formula; symmetry; functional; result
LaPd5P2; Immm; DFT-r2SCAN; DOS at E_F 0.48 per eV per atom
Ba2InS5Sb; Cmc21; r²SCAN+rVV10; "Ba 5p orbital occupancy per atom 6.0; band center ε_5p − E_VBM of occupied Ba states -12.44 eV; In 5s orbital occupancy per atom 1.0; band center ε_5s − E_VBM of occupied In states -6.65 eV; In 5p orbital occupancy per atom 1.6; Sb 5s orbital occupancy per atom 1.9"
Ba5Bi2O2 (barium bismuth oxide); C2/m; r²SCAN+rVV10 shifted to the HSE06 gap; "n (E ∥ b, λ = 589 nm) 3.32; refractive index at 589 nm at 37° to the c axis 3.73; 589 nm refractive index along an indicatrix axis inclined at 52° to a 4.21"
C18H14Cl2N2Pd; C2/c; r²SCAN+rVV10; "magnitude of e²qQ/h at the Cl site 36.6 MHz; highest-frequency Cl NQR line 18.4 MHz"
La-Rh-Cu compound La2Rh3Cu7; P2/m; DFT-r2SCAN; resistivity–mean free path product along the worst axis 32.1 ×10⁻¹⁶ Ω m²
Hf-Ir-Cu-Al compound Hf3Ir2CuAl3; P-62m; DFT-r2SCAN; incompressibility 170 GPa
Ni-Pt-Al compound Ni2PtAl3; P4/mmm; DFT-r2SCAN; "ε_2 at 0.5 eV excluding the intraband (Drude) term 39; ε_2 at 0.75 eV excluding the intraband (Drude) term 23; ε_2 at 1 eV excluding the intraband (Drude) term 8.3; ε_2 at 1.25 eV excluding the intraband (Drude) term 5.4; ε_2 at 1.5 eV excluding the intraband (Drude) term 5.3; ε_2 at 2 eV excluding the intraband (Drude) term 7.3"
Ti-Pd-In compound TiPd3In2; Cmmm; DFT-r2SCAN; "ε_1 at 633 nm 2.1; imaginary part of the dielectric constant at a wavelength of 633 nm 21"
K3O7ScSi2; P63/mmc; DFT-r2SCAN; "G-modulus 59.3 GPa; modulus of elasticity 149 GPa; Poisson's ratio 0.26; density 2.93 g/cc; bulk modulus under hydrostatic loading 102 GPa; elastic anisotropy (universal index) 0.27"
FeO16P4Sb3; Pm; r²SCAN+U; formation energy per atom -2.07 eV per atom
Sr-Mg-Cu compound SrMg4Cu; Pmma; DFT-r2SCAN; computed bandgap energy 0.00 eV
K2La2O(BO3)2; P21/c; DFT-HSE06; computed bandgap energy 5.87 eV
MgAg2Zn9; R-3m; DFT-r2SCAN; "unscreened free-electron (Drude) plasma energy 4.64 eV; minimum principal-axis bare plasma energy ħω_p,min 4.41 eV; energy of the lowest-lying plasmon 11.00 eV; plasmonic quality factor −ε_1/ε_2 at 633 nm 0.40; percentage of solar radiation absorbed by an opaque slab 29 %; visible light transmission (VLT) through a 10 nm film 11 %"
Br2IU; Cmcm; r²SCAN+rVV10; "I-site V_zz -20.8 ×10²¹ V/m²; asymmetry parameter of the electric field gradient at I 0.42; magnitude of e²qQ/h at the I site 346 MHz; highest-frequency I NQR line 101 MHz; Br-site V_zz -8.44 ×10²¹ V/m²; asymmetry parameter of the electric field gradient at Br 0.56"
C7H16B9N; Cc; r²SCAN+rVV10; "b-axis hole mass m_h,b 7.7 m_e; effective mass of holes at an angle of 19° to [101] 19 m_e; effective mass of holes at an angle of 12° to [10−1] 47 m_e"
La-Pt-Ag compound La3Pt7Ag2; R-3m; DFT-r2SCAN; volume 19.7 Å3/atom
C10H15AuClOP; P-1; r²SCAN+rVV10; "E above hull 91 meV per atom; cohesive energy 4.50 eV per atom; density 2.41 g/cc; formation energy per atom including spin-orbit coupling -0.235 eV per atom"
Ba3ScTi2O8 (barium scandium titanium oxide); P-3m1; r²SCAN+U; "plasma frequency 1.26 eV; rms band velocity at the Fermi level 2.03 ×10⁵ m/s; figure of merit ρ_0λ 65.8 ×10⁻¹⁶ Ω m²; smallest intraband plasma frequency 0.82 eV; largest principal plasma frequency 1.44 eV; resistivity–mean free path product along the best axis 50.4 ×10⁻¹⁶ Ω m²"
Hf-Ni-Zn compound Hf2Ni9Zn; P4/mmm; DFT-r2SCAN; "Ni–Ni nearest-neighbor distance 2.48 Å; shortest Ni–Zn distance 2.48 Å; shortest Hf–Ni distance 2.59 Å"
C4H4ClN3; P21/c; r²SCAN+rVV10; "hole band mass in a direction inclined at 14° to [100] 5.9 m_e; m_h* (14° from c*) 23 m_e; b-axis hole mass m_h,b 27 m_e"
NaCo2InF8 (sodium cobalt indium fluoride); Cmmm; r²SCAN+U; "F 2p orbital occupancy per atom 5.7; band center ε_2p − E_VBM of occupied F states -3.85 eV"
Sc2HfTi3N6 (scandium hafnium titanium nitride); C2/m; DFT-r2SCAN; "400–700 nm absorption cross section per volume of a sphere in water in the small-particle limit 38 μm²/μm³; 700–1350 nm absorption cross section per volume of a sphere in water in the small-particle limit 4.9 μm²/μm³"
Na3AuCl6 (sodium gold chloride); P21/c; r²SCAN+rVV10; "mean Bader atomic volume of sodium 9.8 Å3; mean Bader atomic volume of gold 19.3 Å3; mean Bader atomic volume of chlorine 31.7 Å3"
Zr-Pt-Ga compound Zr2PtGa; P21/m; DFT-r2SCAN; formation energy per atom -0.89 eV per atom